When the (010) facet of AgInGeS4 (No. 33) is calculated with DFT (r2SCAN), the ionisation energy is 6.36 eV.

We ran r²SCAN+rVV10, without spin-orbit coupling, averaged at 300 K, over all directions on Rb3K(TeO3)2 (No. 147) and found that its average hole effective mass is 2.57 m_e.

When ordered Ga0.5Al0.5Te (No. 2) is calculated with hybrid DFT (HSE06), the calculated minimum vertical gap between the valence and conduction bands is 1.97 eV and the calculated band gap including spin-orbit coupling is 1.90 eV.

When Hf4NbC4N (Cm) is calculated with DFT (PBEsol), the magnetic moment is 0.00 Bohr magnetons per atom.

When the (20-1) surface of ZnBe4Se5 (P21) is calculated with r²SCAN+rVV10, the surface energy is 0.61 J m⁻².

When Li2Ga (No. 191) is calculated with DFT (r2SCAN), the G is 33.6 GPa and the elastic modulus is 76.9 GPa.

When Li3Ag14IBr18 (No. 157) is calculated with r²SCAN+D4, the magnetic moment is 0.00 Bohr magnetons per atom.

When PbY8Ta3O21 (C2) is calculated with r²SCANh, the E_form is -3.50 eV atom⁻¹.

We ran r²SCAN+rVV10 on Cu2Al2Si5Se8S2 (No. 5) and found that its E_form is -0.56 eV atom⁻¹.

When Sr3Hg9TeS11 (No. 1) is calculated with r²SCAN+rVV10, the density ρ is 6.76 g cm⁻³, the energy relative to the most stable decomposition products is 39 meV per atom and the cohesive energy is 2.79 eV atom⁻¹.

We ran r²SCAN+rVV10 on Ag12Cd5AlSn5MoTe12Se12 (No. 5) and found that its E_form is -0.27 eV atom⁻¹.

When the (111) facet of Na2(NO2)(NO3) (No. 5) is calculated with DFT (r2SCAN), the surface energy is 0.16 J m⁻².